DFT results

Within DFT-HSE06, PbAl2TiO6 [P4/mmm, no. 123] (pressure: 10 GPa) is found to have a theoretical minimum direct energy gap of 1.835 eV.

Within DFT (LDA), InAlN2 [P3m1] (-0.75% uniaxial strain along [0001]) is found to have a theoretical minimum direct energy gap of 1.067 eV. Measurements on Al0.5In0.5N (alloy, wurtzite, P63mc) find an optical gap of 2.56 eV (film, sputtered on sapphire, degenerate n-type 10^20-10^21 cm-3, Burstein-Moss shifted).

Within r2SCAN+rVV10, BaSrHf2O6 [P4/mmm, no. 123] is found to have a theoretical minimum direct energy gap of 4.515 eV.

paraelectric LiNbO3 [R-3c, no. 167] (-1.5% biaxial strain parallel to (11-20)) was studied in DFT (LDA), where its theoretical minimum direct energy gap equals 2.610 eV. In the lab, unstrained LiNbO3 (R3c) shows a smallest direct gap of 3.8 eV (single crystal, optical absorption).